Compound	Symmetry	Case	Method	Remark	Result
amorphous In-Zn oxide (In:Zn = 1:2)	-	Zn atom (bonded to 4 O; 3.85 Å from the defect) at an O vacancy holding one H (charge +1; as H on metal; the missing O was bonded to 1 In and 3 Zn; nearest metals Zn at 1.7 Å, In at 1.9 Å, Zn at 2.2 Å, Zn at 2.7 Å and In at 3.3 Å)	LAK on r2SCAN geometries	such values missed their lab check; a learned potential made the glass; the sign means little, as η is near 1	zinc-67 quadrupolar coupling C_Q 12.8 MHz
monoclinic hafnium oxide	P21/c, No. 14	In-S pair (In(Hf)–S(O)), charge 0, spin 1/2, on the O site with 3 Hf at a mean 2.08 Å, about C1 symmetry, nucleus: Hf with 6 O at 2.04 to 2.22 Å and 1 S at 2.84 Å, 2.84 Å from the atom with the most spin	PBEsol on HSE06 geometries	this charge is never the stable one	atomic spin population (Voronoi partitioning) 0.032 electrons
Ir(111) with 0.25 ML of O in fcc hollows, (2×2)	-	band of the bend of CH bonded to two C and Ir (mixed with the C-C stretch of CH bonded to two C and Ir; the 3rd highest in wavenumber of 6 such; 2 modes per cell) at the reacting site after the step RuCp2 → Ru(C5H5)* + C5H5*, cell area 1.0 nm²	rev-vdW-DF2	not checked against measurements; the product may have lower forms	integrated IR absorption intensity per cell, polarised along the surface normal 0.0 km/mol
second transition state of HF2⁻-induced Si-Ge bond cleavage, with NH4⁺ present, in the SiGe cluster model SiH(OH)2-GeH3 in aqueous solution	-	3 further explicit waters, etchant at 1 mol/L, its parts already together, associative path; at this point: Si-Ge breaks	B3LYP-D4/C-PCM	-	Si–Ge(leaving group) distance 3.061 Å; abs(ν_imag) 107 cm-1
cubic tantalum	Im-3m, No. 229	Ru randomly substituted for Ta, concentration of 3.0 per 100 host sites	r2SCAN on PBEsol geometries	-	approximate percentage of the projected density of states at EF on Ta atoms 98 %; approximate percentage of the projected density of states at EF on Ru atoms 2 %
a-Zr2Al2O7	-	one Kr atom, at one cell's bottleneck, in a ring of 2 Al, 3 Zr and 5 O atoms, centred 1.44 Å from the nearest atom of the undisturbed glass, closest contact Kr to O 2.47 Å	r2SCAN+rVV10	a learned potential made the glass; bonds of the glass change; a lower path may be missing	length of the diffusive jump over the energy barrier 2.7 Å; largest net atomic displacement in the glass network on barrier crossing 2.2 Å; single-hop migration barrier from the shallower site (coarser settings) 1.43 eV; saddle-point energy of that single hop relative to its lower-energy endpoint (lower-precision settings) 2.11 eV
(V + N)-doped rutile TiO2 (16-f.u. cell, 1 Ti replaced with V, 1 O replaced with N)	-	space group Cm, lowest-energy configuration sampled, fully relaxed at zero pressure	r2SCAN+rVV10	not checked against measurements	effective number of nearest neighbors around V 4.3; largest deviation of V from its ideal lattice site 0.24 Å; largest deviation of O from its ideal lattice site 0.07 Å; largest deviation of N from its ideal lattice site 0.09 Å
hydroxylated (0001) surface of α-Al2O3 at a bridging OH coverage of 15.3 nm⁻²	-	band of the O-H stretch of hydrogen-bonded OH bonded to two Al (the higher in wavenumber of 2 such; 2 modes per cell) at the reacting site after the step O-H* + MoOCl4 → O-MoOCl3* + HCl, cell area 1.4 nm²	r2SCAN+rVV10	such values missed their lab check in r2SCAN+rVV10; the product may have lower forms	harmonic vibrational frequency (intensity-weighted average) 3723 cm-1; harmonic frequency ω of the deuterated analog (D for H) 2711 cm-1
h-BN-like bulk Al0.75Sc0.25N (layers kept flat) with 8.33% cation-site Ti and 8.33% anion-site C substitution	-	relaxed lattice parameters and positions (zero stress), one Al32Sc12Ti4C4N44 SQS, no configurational averaging	HSE06 on r2SCAN+rVV10 geometries	not checked against measurements	energy difference from the wurtzite phase, E − E_wurtzite 87.2 meV per formula unit
Ta-O scission by HOAc (aqueous, Ta2O5 modeled as the cluster TaO(OH)2-OTaO(OH)2)	-	3 extra explicit H2O, [etchant] = 1 M, incoming ligand coordinates to the metal first	r2SCAN-D4/SMD//B3LYP-D4	this method missed its lab check; the metal has fewer neighbors than in many solids, so may react far more easily than its film; the metal may hold too few waters; ωB97M-V's barriers on metals are below measured ones; forms with a further bridge, which can be much lower, were left out	activation free energy at 25 °C (largest rise from the reactants or any earlier minimum) 52.3 kJ mol⁻¹; log₁₀(k_TST/s⁻¹) per bond (25 °C, [etchant] = 1 M) 3.6
gaseous Ge(dmamp)2	-	name: bis(1-dimethylamino-2-methyl-2-propoxo)germanium	G0W0@ωB97X-D3(BJ)//ωB97X-D3(BJ)	-	electron binding energy of occupied level 1, numbered downward from the highest with degenerate levels taken together 7.3 eV; electron binding energy of occupied level 2, numbered downward from the highest with degenerate levels taken together 8.7 eV; electron binding energy of occupied level 3, numbered downward from the highest with degenerate levels taken together 9.1 eV; electron binding energy of occupied level 4, numbered downward from the highest with degenerate levels taken together 9.4 eV; electron binding energy of occupied level 5, numbered downward from the highest with degenerate levels taken together 9.8 eV; electron binding energy of occupied level 6, numbered downward from the highest with degenerate levels taken together 9.9 eV
Mo2N	I41/amd	Pd on N's site	r²SCAN	-	QTAIM atomic charge q(Pd) -0.99 e; Pd site moment, m(Pd) 0 μB; defect relaxation volume 17.0 Å^3; d_min(Pd-Mo) 2.32 Å; d_min(Pd-N) 2.82 Å
a shorted capacitor of polar (Pca21) Hf0.5Zr0.5O2 (111) between Ru(0001) electrodes	-	6 cation planes thick, ordered alloy, hcp Ru strained to fit the film, abrupt single-domain model, polarization counted from cubic fluorite, with Al in place of the metal of the electrode's first plane at its top interface, polarized toward the top interface	PBEsol with a finer k-mesh on r2SCAN+rVV10 geometries	the same calculation in HSE06 missed its lab check	conduction-band offset from the electrode Fermi level (P away from the interface) 1.46 eV; Schottky barrier for electrons ΦBn (P toward the contact) 1.15 eV; p-type SBH (polarization away from the interface) 2.54 eV; hole injection barrier at the electrode to which the polarization points 2.85 eV
amorphous In-Zn-O with In:Zn = 2:1	-	In atom (with a share of the trapped electrons; neighbours O at 2.02, 2.06, 2.13 and 2.14 Å; nearest metal In at 3.05 Å; 3.73 Å from the defect) at an O vacancy (charge 0; the missing O was bonded to 3 In and 1 Zn; nearest metals In at 1.6 Å, Zn at 1.8 Å, In at 2.0 Å, In at 2.9 Å and In at 3.7 Å)	HSE06 ΔSCF on r2SCAN geometries	not checked against measurements; a learned potential made the glass; includes a lasting rearrangement of the glass	XPS chemical shift ΔEb of the In 3d level relative to its mean in the defect-free film 0.27 eV
the aqueous cleavage of the Si-Si bond of SiF2-Si on an edge of a ten-atom cage cut from silicon and capped with H, as on a (100) face (a cluster model of silicon) by HF2⁻ with NH4⁺	-	3 further explicit waters, etchant at 1 mol/L, its parts already together, an alternative to the lowest path found, associative path	ωB97M-V/C-PCM//B3LYP-D4	this method missed its lab check; rough, as a constrained structure stands in for a saddle	activation free energy at 25 °C (largest rise from the reactants or any earlier minimum) 54.1 kJ mol⁻¹
Si–O bond cleavage in Si(OH)2F-OSi(OH)3 (a cluster model of SiO2) by H3PO4 together with H3O⁺ in aqueous solution	-	extra explicit H2O: 3, etchant: 1 mol/L, preassociated, mechanism: associative	r2SCAN-D4/SMD//B3LYP-D4	this method missed its lab check; the change with temperature is unreliable	lg(k/s⁻¹) per bond from Eyring theory at 80 °C and c(preassociated etchant) = 1 mol/L 2.8; lg(k/s⁻¹) per bond from Eyring theory at 160 °C and c(preassociated etchant) = 1 mol/L 2.3
wurtzite-structured Al0.67Sc0.33N(0001) thin film with cobalt (0001) top and bottom electrodes shorted together	-	film thickness 8 cation layers, ordered zigzag chains of the minor cation, hcp Co constrained to the film's in-plane lattice, abrupt junctions, one domain	LDA on r2SCAN+rVV10 geometries	not checked against measurements; an electrode reconstructed	out-of-plane internal field E_int in the film (positive if parallel to the polarization) 0.3 MV/cm
hydroxylated anatase TiO2 (001) facet with 4.7 singly coordinated OH groups per nm²	-	O atom (in HI2OTi; bonded to H and Ti, and to Ti of the surface; donating an H bond to O) of the adsorbed product of the step O-TiI3* + H2O → O-TiI2(OH)* + HI (earlier: TiI4 binds at O-H and loses I as HI), adsorption density 0.78 nm⁻²	PBEsol ΔSCF on r2SCAN+rVV10 geometries	its lab check passed, but had no case like this; the real surface's full reconstruction is left out; the product may have lower forms	EB(O 1s) (adsorbate-free surface E_vac = 0, calibrated to one experimental line) 536.46 eV; binding energy offset of the oxygen 1s photoemission peak from the substrate's own peak 0.77 eV
monoclinic zirconia	-	Cl-Ta pair (Cl(O)–Ta(Zr)), charge -1, spin 1/2, on the O site with 3 Zr at a mean 2.09 Å, about C1 symmetry, nucleus: Cl with 1 Ta at 2.39 Å, 2 Zr at 2.45 to 2.60 Å and 3 O at 2.62 to 2.73 Å, part of the defect, 2.39 Å from the atom with the most spin	DD-PBE0 on HSE06 geometries	this charge is never the stable one	atomic spin population (Voronoi partitioning) 0.028 electrons
wurtzite-structured AlN(0001) thin film with ruthenium (0001) top and bottom electrodes shorted together	-	8 cation planes thick, hcp Ru strained to fit the film, abrupt single-domain model, with 1/3 H added for each outermost cation at its top interface, polarized away from the top interface	TASK on r2SCAN+rVV10 geometries	the same calculation in HSE06 missed its lab check; sensitive to the k-mesh	conduction-band offset from the electrode Fermi level (P away from the interface) 3.97 eV; Schottky barrier for electrons ΦBn (P toward the contact) 4.03 eV; p-type SBH (polarization away from the interface) 2.04 eV; hole injection barrier at the electrode to which the polarization points 1.98 eV
amorphous Ga-Zn-O with Ga:Zn = 1:1	-	Ga atom (with a share of the trapped electrons; neighbours O at 1.87, 1.89 and 1.90 Å; nearest metal Ga at 2.54 Å; 1.51 Å from the defect) at an O vacancy (charge 0; the missing O was bonded to 3 Ga; nearest metals Ga at 1.5 Å, Ga at 1.9 Å, Ga at 2.1 Å, Zn at 3.2 Å and Zn at 3.6 Å)	r²SCAN	such values missed their lab check; a learned potential made the glass; includes a lasting rearrangement of the glass	NQCC C_Q for Ga-71 -13.3 MHz; electric field gradient asymmetry parameter 0.59
bare (110) face of InP	-	surface In atom (bonded to 3 P, and to In of the adsorbate; level with the adsorbate-free surface's top heavy atom) beside reacted InMe3 (split into C2H6In (on In and P) and CH3 (on P)), adsorption density 0.68 nm⁻²	HSE06 ΔSCF on r2SCAN+rVV10 geometries	its lab check passed, but had no case like this; its calibration, in a metal, may not carry over; other products may be lower	EB(In 3d5/2) (adsorbate-free surface E_vac = 0, calibrated to one experimental line) 448.64 eV
the reactant complex of the gas-phase silylation NiCl2 + SiHCl3 → Ni(SiCl3)Cl + HCl	-	triplet	ωB97M-V//ωB97X-D3(BJ)	not checked against measurements	H − H(separated reactants) at 298 K -32.8 kJ mol⁻¹
Cl-terminated Si0.5Ge0.5(100)-(2×1) (one Cl per dimer atom)	-	O atom (in O3Ru; bonded to Ru, and to Si of the surface) of reacted RuO4 (split into O2Ru (on Ge and Si), O (on Ge and Si) and O (on Si)), adsorption density 0.82 nm⁻²	r2SCAN ΔSCF on r2SCAN+rVV10 geometries	not checked against measurements; one random arrangement of the alloy; other products may be lower	O 1s core-electron binding energy shift (ΔCEBE) relative to O bound to Ru in an isolated RuO4 molecule -3.13 eV; initial-state contribution to the O 1s core-level shift relative to O bonded to Ru in gas-phase RuO4 -1.50 eV; final-state term of ΔBE(O 1s) vs. gas-phase RuO4 (reference O bonded to Ru) -1.63 eV
Ge(001)-(2×1):Cl surface, apart from the reacting sites	-	reaction F* + H* → HF(g) (recombinative desorption) at the two atoms of one dimer (Ge-F and Sn-H), 2.56 nm² surface cell	transition-state theory on RPBE//r2SCAN+rVV10	r2SCAN+rVV10 missed its lab check on barriers	log k (base 10, s⁻¹), 300 °C 0.2; log k (base 10, s⁻¹), 400 °C 2.1; log k (base 10, s⁻¹), 500 °C 3.5
amorphous In-Ga-O with In:Ga = 1:1	-	O atom (bonded to 1 In and 2 Ga at 1.83 to 2.11 Å), quenched structure 5, no defects	r2SCAN with semicore states	such values missed their lab check; a learned potential made the glass	¹⁷O quadrupolar coupling constant C_Q 5.02 MHz
thermal ALD of NiSi on Ni/Si-terminated NiSi(010) (axes b < a < c) from Ni(CH2CHCH2)Cp, then SiH4, then H2	-	doses: 10 Pa for 2 s then 100 Pa for 10 s then 100 Pa for 10 s, with 5 s purges	a mean-field microkinetic model on rev-vdW-DF2 (worse than guessing on published processes)	this model missed its lab check; growth from the precursor alone may be false; the precursor already loosens a ligand as it lands; the model has no sink for the precursor's carbon, so any that stays limits growth; saturation is unsure, as dense layers rebuild the surface; no growth of NiSi, with solid SiC favoured; that may be false, as this functional puts deposition too far uphill; not yet steady; a gap in growth may be false, as a full layer can jam in the model	net Ni gain per ALD cycle at a substrate temperature of 200 °C 0.028 atoms/nm²; net Si gain per ALD cycle at a substrate temperature of 200 °C 0.057 atoms/nm²; net Ni gain per ALD cycle at a substrate temperature of 300 °C 0.10 atoms/nm²; net Si gain per ALD cycle at a substrate temperature of 300 °C 0.20 atoms/nm²
non-crystalline In–Ga–Zn oxide with [In]:[Ga]:[Zn] = 2:1:1	-	O atom (bonded to 4 In; to 3 In without the defect; 3.00 Å from the defect) at an O vacancy holding one H (charge +1; as H on metal; the missing O was bonded to 3 In; nearest metals In at 1.9 Å, In at 2.1 Å, In at 2.3 Å, In at 3.1 Å and Ga at 3.3 Å)	HSE06 on r2SCAN geometries	such values missed their lab check; a learned potential made the glass	¹⁷O quadrupolar coupling constant C_Q 3.99 MHz
non-crystalline In–Ga–Zn oxide with [In]:[Ga]:[Zn] = 1:1:2	-	O atom (bonded to 2 In and 1 Ga; 3.79 Å from the defect) at an O vacancy holding two H (charge +2; as one H on metal and a hydroxyl; the missing O was bonded to 1 Ga and 2 Zn; nearest metals Ga at 1.9 Å, Zn at 2.0 Å, Zn at 2.5 Å, Ga at 3.3 Å and Zn at 3.4 Å)	r²SCAN	such values missed their lab check; a learned potential made the glass	¹⁷O quadrupolar coupling constant C_Q 5.21 MHz; electric field gradient asymmetry parameter 0.41
gaseous SiHEt	-	name: ethylhydridosilicon	binary-encounter-Bethe (BEB) theory on G0W0 levels//ωB97X-D3(BJ)	not checked against measurements	electron impact energy at maximum σ_ion 62 eV
wurtzite GaN	P63mc	Pd on Ga's site, charge 0, spin 3/2, about C3v symmetry, nucleus: Ga with 4 N at 1.93 to 1.95 Å, 3.21 Å from the atom with the most spin, mean of 6 alike	DD-PBE0 on HSE06 geometries	-	⁶⁹Ga nuclear quadrupole coupling eQV_zz/h -4.31 MHz; atomic spin population (Voronoi partitioning) 0.006 electrons
amorphous Ga-Zn-O with Ga:Zn = 1:5	-	Ga atom (bonded to 4 O; 2.54 Å from the defect) at an O vacancy with one H 2.4 Å away (charge -1; as H on metal; the missing O was bonded to 4 Zn; the metals nearest to the vacant site are Zn at 1.6 Å, Zn at 1.6 Å, Zn at 1.8 Å, Zn at 2.3 Å and Zn at 3.2 Å)	LAK on r2SCAN geometries	such values missed their lab check; a learned potential made the glass; the structure isn't a minimum in HSE06; it may ionize in a larger cell; metals trap two of the electrons, and in HSE06 such forms are almost never as stable as charge +1	NQCC C_Q for Ga-71 -14.4 MHz